## wurtzite AlN in which Mg replaces 18.8% of the cations and 6.25% of the N sites are left vacant for charge compensation, fully relaxed Al₃₉Mg₉N₄₅ supercell, one special quasi-random structure
r2SCAN results
remark: the same calculation in r2SCAN+rVV10 missed its lab check
square of the thickness-mode electromechanical coupling factor k_t: 13.6 %

## Al-doped wurtzite ZnO with Al on 8.33% of cation sites and charge-compensating vacancies on 4.17% of cation sites, fully relaxed Zn₄₂Al₄O₄₈ supercell, one special quasi-random structure
PBEsol results
remark: not checked against measurements
square of the thickness-mode electromechanical coupling factor k_t: 7.8 %

## wurtzite Al₀.₇₅Sc₀.₂₅N doped with 8.33% La on the cation sites, (0001) film, in-plane biaxial strain +2%, a single quasi-random Al₃₂Sc₁₂La₄N₄₈ configuration
r2SCAN+rVV10 results
remark: this method missed its lab check
square of the thickness-mode electromechanical coupling factor k_t: 21.2 %

## wurtzite-type GaN with magnesium substituted on 8.33% and hafnium on 8.33% of the cation sites, (0001) film, in-plane biaxial strain 0%, a single quasi-random Ga₄₀Mg₄Hf₄N₄₈ configuration
PBEsol results
remark: not checked against measurements
square of the thickness-mode electromechanical coupling factor k_t: 4.2 %

## wurtzite-type AlN with beryllium substituted on 25% and silicon on 25% of the cation sites, fully relaxed Al₂₄Be₁₂Si₁₂N₄₈ supercell, one special quasi-random structure
r2SCAN results
remark: the same calculation in r2SCAN+rVV10 missed its lab check
square of the thickness-mode electromechanical coupling factor k_t: 2.8 %

## wurtzite GaN with Sc on 33.3% of the cation sites, with the dopants filling whole columns along c, stress-free, Ga32Sc16N48 cell
HSE06 results
remark: not checked against measurements
square of the thickness-mode electromechanical coupling factor k_t: 7.7 %

## wurtzite GaN doped with 16.7% La on the cation sites, (0001) film, in-plane biaxial strain 0%, a single quasi-random Ga₄₀La₈N₄₈ configuration
r2SCAN+rVV10 results
remark: not checked against measurements
square of the thickness-mode electromechanical coupling factor k_t: 2.2 %

## wurtzite AlN with Sr on 8.33% of the cation sites and Ti on 8.33% of the cation sites, stress-free, one quasi-random Al40Sr4Ti4N48 cell
HSE06 results
remark: the same calculation in r2SCAN+rVV10 missed its lab check
square of the thickness-mode electromechanical coupling factor k_t: 6.5 %

## wurtzite ZnO doped with 50% Mg on the cation sites, (0001) film, in-plane biaxial strain +1%, a single quasi-random Zn₂₄Mg₂₄O₄₈ configuration
r2SCAN results
remark: not checked against measurements
square of the thickness-mode electromechanical coupling factor k_t: 20.1 %

## wurtzite Al₀.₆₇Sc₀.₃₃N doped with 8.33% B on the cation sites, (0001) film, in-plane biaxial strain 0%, a single quasi-random Al₂₈Sc₁₆B₄N₄₈ configuration
PBEsol results
remark: the same calculation in r2SCAN+rVV10 missed its lab check
square of the thickness-mode electromechanical coupling factor k_t: 16.5 %

## wurtzite AlN with 8.33% Mg on the cation sublattice and 8.33% O on the anion sublattice, fully relaxed Al₄₄Mg₄N₄₄O₄ supercell, one special quasi-random structure
LDA results
remark: the same calculation in r2SCAN+rVV10 missed its lab check
square of the thickness-mode electromechanical coupling factor k_t: 9.6 %

## wurtzite-type AlN with zinc substituted on 12.5% and silicon on 12.5% of the cation sites, fully relaxed Al₃₆Zn₆Si₆N₄₈ supercell, one special quasi-random structure
HSE06 results
remark: the same calculation in r2SCAN+rVV10 missed its lab check
square of the thickness-mode electromechanical coupling factor k_t: 4.9 %

## wurtzite-type AlN with calcium substituted on 4.17% and titanium on 4.17% of the cation sites, fully relaxed Al₄₄Ca₂Ti₂N₄₈ supercell, one special quasi-random structure
LDA results
remark: the same calculation in r2SCAN+rVV10 missed its lab check
square of the thickness-mode electromechanical coupling factor k_t: 9.5 %

## wurtzite-type GaN with zinc substituted on 6.25% and tungsten on 2.08% of the cation sites, fully relaxed Ga₄₄Zn₃WN₄₈ supercell, one special quasi-random structure
LDA results
remark: not checked against measurements
square of the thickness-mode electromechanical coupling factor k_t: 1.7 %

## wurtzite Al₀.₆₇Sc₀.₃₃N doped with 8.33% La on the cation sites, (0001) film, in-plane biaxial strain -2%, a single quasi-random Al₂₈Sc₁₆La₄N₄₈ configuration
r2SCAN+rVV10 results
remark: this method missed its lab check
square of the thickness-mode electromechanical coupling factor k_t: 11.0 %

## wurtzite AlN with Mg on 33.3% of the cation sites and Ta on 16.7% of the cation sites, stress-free, one quasi-random Al24Mg16Ta8N48 cell
r2SCAN+rVV10 results
remark: this method missed its lab check; functionals disagree widely
square of the thickness-mode electromechanical coupling factor k_t: 36.5 %